Computed values

According to r2SCAN+rVV10, the gold tin selenide AuSn2Se4 (space group Cc, No. 9) has a B0 of 49 GPa. According to r2SCAN+U, the barium manganese iridium oxide Ba2MnIrO6 (space group Fm-3m, No. 225) has a B0 of 132 GPa. According to DFT (r2SCAN), Pd7Bi (space group Fm-3m) has a B0 of 164 GPa. According to r2SCAN+rVV10, C7H17NaO10 (space group P21, No. 4) has a B0 of 24 GPa.